DFT results

formula	symmetry	method	11 component of the elastic stiffness tensor in Voigt notation [GPa]	12 component of the elastic stiffness tensor in Voigt notation [GPa]	13 component of the elastic stiffness tensor in Voigt notation [GPa]	22 component of the elastic stiffness tensor in Voigt notation [GPa]	23 component of the elastic stiffness tensor in Voigt notation [GPa]	33 component of the elastic stiffness tensor in Voigt notation [GPa]
Ag2 S1 Se3 Sn1 Sr1	P1, #1	r2SCAN+rVV10	62.3	39.1	27.2	80.4	30.8	50.5